| compound | system | theory | remark | result |
|---|---|---|---|---|
| β-Si3N4(0001) with 6.0 NH2 and 6.0 NH per nm² | band of the skeletal bend at CH bonded to two C and Ru (mixed with the bend of CH bonded to two C and Ru; skeletal bend at Ru bonded to five C and N; the higher in wavenumber of 2 such; 2 modes per cell) at the reacting site after the step N-H* + RuCp2 → N-Ru(C5H5)* + CpH, 1.5 nm² cell | r²SCAN+rVV10 | such values missed their lab check in r2SCAN+rVV10; the product may have lower forms | harmonic wavenumber (intensity-weighted mean) 822 cm-1 |
| defect complex of an oxygen vacancy and an added hydrogen atom near the a-HfO2/a-SiO2 heterointerface (model 2) | 1.0 angstroms inside the HfO2 (amorphous) from interface 1 | r2SCAN | one site in one model; the passivant doesn't stay bonded at the defect; its depth differs with its charge; this method missed its lab check | O-H bond length (charge state +3) 0.965 Å; harmonic O-H stretch wavenumber (charge state +3) 3777 cm-1; anharmonic O-H stretch wavenumber (charge state +3) 3607 cm-1; harmonic O-D stretch wavenumber (charge state +3) 2749 cm-1; anharmonic O-D stretch wavenumber (charge state +3) 2659 cm-1 |